Calculated properties

| Crystal | Space group | System | Theory | Average outward relaxation of the first-neighbor shell around the defect [Å] | max. displacement of host atoms [Å] |
|---|---|---|---|---|---|
| Nb2VCN2 | P3m1, no. 156 | neutral point defect Va_V (next to 3 C and 3 N), 48-atom supercell | r2SCAN | 0.076 | 0.102 |
| Pd3Ni3GeSi5 | P4mm, no. 99 | neutral point defect v_Pd (next to 1 Ge and 5 Si), 48-atom supercell | r2SCAN | -0.122 | 0.196 |